DFT results

With RPBE//r2SCAN+rVV10, we obtain for the ligand transfer F* + B(CH3)3 → CH3* + BF(CH3)2, which hands CH3 to a top Si atom (originally bonded to 3 O and 1 F) on amorphous SiO2 with 4.1 F per nm² (1.45 nm² cell) (remark: r2SCAN+rVV10 missed its lab check on barriers; one patch of a glass that a learned potential made; the surface is metastable, as it has a lower form) an activation barrier (from the adsorbed state) of 1.78 eV, a transition-state energy (relative to the separated reactants) of 2.23 eV, a reverse barrier (from the adsorbed products) of 1.79 eV and an overall barrier (largest rise from any state to a later one, desorption included) of 2.23 eV.

Calculations on the reaction Zr(NMe2)4 → Zr(NMe2)3* + NMe2* (dissociative adsorption) on unpassivated Ge(100) p(2×2) surface with buckled dimers (in-plane supercell area 1.28 nm²) with rev-vdW-DF2//r2SCAN+rVV10 (remark: r2SCAN+rVV10 missed its lab check on barriers; crowded by its periodic images; the saddle may be that of another motion) yield an activation barrier (from the adsorbed state) of 0.45 eV, a transition-state energy (relative to the separated reactants) of -1.95 eV and a reverse barrier of 0.03 eV.